DFT results

DFT (PBEsol) run on TaZr₃N [Pm-3m] finished: V/N = 17.6 Å³ per atom